Calculated properties

When a V_N center in monoclinic Ta₃O₆N (Cm) (2a position with (x, y, z) = (0.94, 0, 0.79)) is calculated with r2SCAN with HSE06 band edges (remark: further charges may be stable; By its imaginary polar vibration the perfect crystal would distort at 0 K, and these numbers are for the undistorted form), the (2+/3+) charge transition level above the VBM is 2.49 eV, the (2+/3+) charge transition level below the CBM is 0.83 eV, the (+/2+) charge transition level above the VBM is 2.75 eV and the (+/2+) charge transition level below the CBM is 0.58 eV.